the gas-phase reaction ZnH(NEt2) → Zn + HNEt2 by ωB97M(2)//PBE0-D3(BJ) (remark: not checked against measurements) => single-step enthalpy barrier at 298 K 267.7 kJ mol⁻¹
gas-phase reaction Al(N(CH3)2)2F → AlH(N(CH3)2)F + CH3NCH2 by ωB97M-V//PBE0-D3(BJ) (remark: this method missed its lab check on main-group barriers) => single-step activation enthalpy at 298 K 174.9 kJ mol⁻¹
gas-phase reaction Zr(OMe)4 + HF → ZrF(OMe)3 + MeOH by PBE0-D3(BJ) (remark: not checked against measurements; the reactants first form a complex; the barrier from the reactants' complex may be much higher) => ΔH^‡ at 298 K for one step, referenced to isolated reactants -43.6 kJ mol⁻¹, ΔS‡ (298 K, 1 bar), one step, relative to separated reactants -131 J/(mol K)
gas-phase insertion Pt(CH3)3Cp + SiH2 → Pt(SiH2CH3)(CH3)2Cp by ωB97M-V//ωB97X-D3(BJ) (remark: this method missed its lab check on activation energies) => enthalpy barrier at 298 K with respect to the free reactants on the singlet potential energy surface 8.0 kJ mol⁻¹
gas-phase reaction PH2(tBu) + H2O → PH2(OH) + isobutane by CCSD(T)//PBE0-D3(BJ) (remark: not checked against measurements; the barrier from the reactants' complex may be much higher) => ΔH^‡ at 298 K for one step, referenced to isolated reactants 305.0 kJ mol⁻¹
bimolecular gas-phase exchange MoO2F2 + SiH2Cl2 → MoO2ClF + SiH2ClF by r²SCAN-D4//ωB97X-D3(BJ) (remark: not checked against measurements) => enthalpy barrier at 298 K with respect to the free reactants on the singlet potential energy surface 45.3 kJ mol⁻¹
gas-phase reaction AlHMe2 → AlMe + CH4 by PBE0-D3(BJ) (remark: not checked against measurements) => single-step enthalpy barrier at 298 K 293.9 kJ mol⁻¹, single-step entropy of activation, ΔS‡, at 298 K and 1 bar -1 J/(mol K)
the gas-phase abstraction CuI + SiH3 → Cu + SiH3I by CCSD(T)//ωB97X-D3(BJ) (remark: the same calculation in ωB97M-V missed its lab check on activation energies; the saddle lies below the separated products; its basis overbinds saddles with such heavy atoms, so the barrier is probably too low) => doublet TS enthalpy relative to isolated reactants (T = 298 K) -45.5 kJ mol⁻¹